r²SCAN predicts that interstitially incorporated Ni in amorphous InGaZnO₄ (q = +3, average of the lowest-energy sites of the cells) (remark: a learned potential made the glass) has a Bader charge on the Ni atom of 1.41 e and a N↑ − N↓ of 1 μB.

r²SCAN gives an extra Ni atom in amorphous Zr2Al2O7 (charge 0, mean over cells) (remark: a learned potential made the glass; charge or spin leaves the guest in some cells; an electronic state is unsure) a Bader atomic charge of Ni at the TS of the hop of 0.52 e, a total magnetic moment at the transition state of migration of 0.0 μB, a closest-atom distance from Ni in the transition-state configuration for migration of 1.93 Å and a deformation energy of the glass at the diffusion transition state of 1.78 eV.

r²SCAN gives Ni diffusion by exchange with a vacancy in ZrSi₂ (zirconium disilicide) (Cmcm) (substitutional on the Si site, bound to V_Si, lattice parameters c < a < b) a QTAIM (Bader) net atomic charge of Ni at the saddle point of -0.63 e, a transition-state nickel magnetic moment of 0 μB, a transition-state relaxation volume of -2.2 Å³, a shortest Ni-Si interatomic distance at the saddle point of 2.23 Å and a shortest Ni-Zr interatomic distance at the saddle point of 2.70 Å.

r²SCAN predicts that a single Ni impurity atom in a bond-switched amorphous SiO₂ network at ordinary density (charge state q = +1, arithmetic mean over cells) (remark: the glass is a bond-switching model) has a Bader atomic charge of Ni at the TS of the hop of 0.76 e, a total magnetic moment at the transition state of migration of 1 μB, a closest-atom distance from Ni in the transition-state configuration for migration of 1.98 Å and a deformation energy of the glass at the diffusion transition state of 0.64 eV.